Computed values

crystal	symmetry	functional	result
Bi$_2$Al$_4$O$_9$	Pbam	HSE06, of the electrons alone, at long wavelengths	optical anisotropy Δn 0.082; index of refraction 1.943
Cu$_2$ZnGeTe$_2$S$_2$	Pmn2$_1$	r2SCAN+rVV10	mean atomic volume 22.3 Å³/atom